Simulation summary

We ran HSE06 on a neutral vacant iridium site (Vac_Ir) in IrSn4 (space group C2/m, No. 12) (30-atom simulation cell) and found that its density of states N(E) averaged over approximately E_F ± 0.4 eV is 0.332 states/eV per atom.
When bismuth at the tin position (Bi_Sn) (site 2 of 2) in MgSn3 (space group I4/mmm, No. 139) (on 1 of 24 sublattice sites) is calculated with AM05, the density of states N(E) averaged over approximately E_F ± 0.4 eV is 0.500 states/eV per atom.
When oxygen at the nitrogen position (O_N) (site 4 of 4) in TaNb2N3 (space group Imm2, No. 44) (on 1 of 12 sublattice sites) is calculated with SG4, the density of states N(E) averaged over approximately E_F ± 0.4 eV is 0.138 states/eV per atom.
We ran MS-PBEl on V substituting for Ti (3-fold site) in Ti2CoAl (space group Cm) (1 in 18) and found that its density of states N(E) averaged over approximately E_F ± 0.4 eV is 0.841 states/eV per atom and its spin polarisation of the electronic states near the Fermi level is -5.94 %.
We ran r²SCAN on aluminum at the magnesium position (Al_Mg) in MgV2O4 (space group I4_1/amd, No. 141) (on 1 of 4 sublattice sites) (remark: not the ground state) and found that its density of states N(E) averaged over approximately E_F ± 0.4 eV is 0.388 states/eV per atom, its spin polarisation of the electronic states near the Fermi level is 99.88 %, its total magnetization of the cell is 17 μB and its maximum local spin moment is 1.736 μB.
We ran LDA on zinc at the gallium position (Zn_Ga) in LaAu5Ga2Sn (space group P4/mmm, No. 123) (on 1 of 8 sublattice sites) and found that its density of states N(E) averaged over approximately E_F ± 0.4 eV is 0.405 states/eV per atom.
When silicon at the tin position (Si_Sn) in ScPdCuSn (space group F-43m, No. 216) (on 1 of 8 sublattice sites) is calculated with r²SCAN, the density of states N(E) averaged over approximately E_F ± 0.4 eV is 0.332 states/eV per atom.
We ran WC on TiCo8 (space group I4/mmm, No. 139) (remark: doubtful) and found that its density of states N(E) averaged over approximately E_F ± 0.4 eV is 1.128 states/eV per atom, its spin polarisation of the electronic states near the Fermi level is -60.34 % and its maximum local spin moment is 1.450 μB.
When Hf2Zr2CN (space group C2, No. 5) is calculated with r²SCAN, the density of states N(E) averaged over approximately E_F ± 0.4 eV is 0.443 states/eV per atom and the mixing enthalpy with respect to I-4m2 Zr4CN and I-4m2 Hf4CN is 3.599 meV atom⁻¹.
We ran PBEsol on KMo6S8 (space group R-3, No. 148) and found that its density of states N(E) averaged over approximately E_F ± 0.4 eV is 0.567 states/eV per atom.
When a neutral Te vacancy (site 1 of 2) in Ag2SnGeTe4 (space group Fmm2) (32-atom cell) is calculated with PBEsol, the density of states N(E) averaged over approximately E_F ± 0.4 eV is 0.218 states/eV per atom.
When BaFe2Ga5 (space group C2/m, No. 12) is calculated with HSE06, the density of states N(E) averaged over approximately E_F ± 0.4 eV is 0.331 states/eV per atom, the spin polarisation of the electronic states near the Fermi level is -16.04 % and the maximum local spin moment is 2.909 μB.
We ran r2SCAN+D3(BJ) on neutral interstitial carbon (C_i) in Nb14WPt (space group Cmmm, No. 65) (32-atom simulation cell) and found that its density of states N(E) averaged over approximately E_F ± 0.4 eV is 0.853 states/eV per atom.
We ran r2SCAN-L on gold at the rhodium position (Au_Rh) in IrRh2Pt (space group P4/mmm, No. 123) (on 1 of 16 sublattice sites) and found that its density of states N(E) averaged over approximately E_F ± 0.4 eV is 1.269 states/eV per atom.
When Ba5SrMg4 (space group P4/mmm, No. 123) is calculated with LDA, the density of states N(E) averaged over approximately E_F ± 0.4 eV is 0.923 states/eV per atom.
When gold at the silver position (Au_Ag) (11-fold site) in YAg6Al4 (space group P-6m2, No. 187) (on 1 of 18 sublattice sites) is calculated with AM05, the density of states N(E) averaged over approximately E_F ± 0.4 eV is 0.343 states/eV per atom.
We ran PBEsol on a neutral Ti-on-Ta antisite in Ti5TaIr2 (space group P-4m2) (32-atom cell) and found that its density of states N(E) averaged over approximately E_F ± 0.4 eV is 1.193 states/eV per atom.
We ran r²SCAN on Ga substituting for Al in HfFePtAl (space group F-43m) (1 in 8) and found that its density of states N(E) averaged over approximately E_F ± 0.4 eV is 0.553 states/eV per atom, its spin polarisation of the electronic states near the Fermi level is 5.56 %, its total magnetization of the cell is 8.128 μB and its maximum local spin moment is 1.411 μB.
When Si3C2Ge (space group P-4m2, No. 115) is calculated with PBEsol, the density of states N(E) averaged over approximately E_F ± 0.4 eV is 0.187 states/eV per atom.
When LaMnNP (space group P4/nmm, No. 129) is calculated with HISS, the density of states N(E) averaged over approximately E_F ± 0.4 eV is 0.106 states/eV per atom, the spin polarisation of the electronic states near the Fermi level is -14.27 % and the maximum local spin moment is 2.406 μB.
When Zr8Zn7Cu (space group Cmmm) (middle pair) is calculated with PBEsol, the density of states N(E) averaged over approximately E_F ± 0.4 eV is 0.678 states/eV per atom.
We ran vdW-DF3-opt2 on neutral germanium on the rhodium site (Ge_Rh) (site 1 of 3) in La2Rh4Ge3Si (space group P-4m2, No. 115) (40-atom simulation cell) and found that its density of states N(E) averaged over approximately E_F ± 0.4 eV is 0.625 states/eV per atom.
We ran PBEsol on a neutral Sc vacancy (next to 2 Sc, 4 Si and 8 Zn) in Sc2Zn3Si (space group Fmmm) (36-atom cell) and found that its density of states N(E) averaged over approximately E_F ± 0.4 eV is 0.530 states/eV per atom.
When zinc at the nickel position (Zn_Ni) in NiAlGe (space group F-43m, No. 216) (on 1 of 8 sublattice sites) is calculated with HSE06, the density of states N(E) averaged over approximately E_F ± 0.4 eV is 0.229 states/eV per atom.
We ran r²SCAN on neutral niobium on the titanium site (Nb_Ti) in TiNbCo5Al (space group P4/mmm, No. 123) (32-atom simulation cell) and found that its density of states N(E) averaged over approximately E_F ± 0.4 eV is 0.493 states/eV per atom, its spin polarisation of the electronic states near the Fermi level is -3.44 %, its total magnetization of the cell is 3.995 μB and its maximum local spin moment is 1.250 μB.
When chromium at the iron position (Cr_Fe) in Hf2FeIr (space group P4/mmm, No. 123) (on 1 of 8 sublattice sites) is calculated with PBEsol, the density of states N(E) averaged over approximately E_F ± 0.4 eV is 0.638 states/eV per atom, the spin polarisation of the electronic states near the Fermi level is 25.53 %, the total magnetization of the cell is 3.771 μB and the maximum local spin moment is 1.005 μB.
When neutral zirconium on the hafnium site (Zr_Hf) (site 4 of 4) in Hf4ZrS8Te2 (space group P3m1, No. 156) (45-atom simulation cell) is calculated with OFR2 (remark: doubtful), the density of states N(E) averaged over approximately E_F ± 0.4 eV is 0.232 states/eV per atom.
When Mo substituting for Fe (site 1 of 2) in MnFe4Ni15 (space group P4/mmm) (25% Mo) is calculated with LDA (VWN), the density of states N(E) averaged over approximately E_F ± 0.4 eV is 0.963 states/eV per atom, the spin polarisation of the electronic states near the Fermi level is -30.53 %, the total magnetization of the cell is 18.84 μB and the maximum local spin moment is 3.269 μB.
We ran PBEsol on a neutral Sc vacancy (next to 6 Ga, 2 In and 6 Sc) in Sc6InGa5 (space group Immm) (24-atom cell) and found that its density of states N(E) averaged over approximately E_F ± 0.4 eV is 0.629 states/eV per atom.
We ran rev-vdW-DF2 on platinum at the iridium position (Pt_Ir) in CaZrIr4Si4 (space group P4/mmm, No. 123) (on 1 of 12 sublattice sites) and found that its density of states N(E) averaged over approximately E_F ± 0.4 eV is 0.314 states/eV per atom.
We ran HSE06 on oxygen at the nitrogen position (O_N) in Y2SnN (space group P6_3/mmc, No. 194) (on 1 of 8 sublattice sites) and found that its density of states N(E) averaged over approximately E_F ± 0.4 eV is 0.300 states/eV per atom.
When Ga substituting for Al in MnIr3Al2 (space group P-3m1) (1 in 12) is calculated with PBEsol, the density of states N(E) averaged over approximately E_F ± 0.4 eV is 0.357 states/eV per atom, the spin polarisation of the electronic states near the Fermi level is 73.95 %, the total magnetization of the cell is 24.25 μB and the maximum local spin moment is 3.425 μB.